First-principles data

TiTaNi2Al4 (Pmm2); PBEsol; energy of formation: -0.3 eV/atom
Na3PSe3S (R3m, No. 160); r2SCAN; energy of formation: -1.0 eV/atom
TiPH (F-43m, No. 216); rVV10; energy of formation: -0.1 eV/atom
Ba2OS (R-3m, No. 166); r2SCAN+D3(BJ) (remark: doubtful: it includes the strain energy of another functional's geometry); energy of formation: -2.5 eV/atom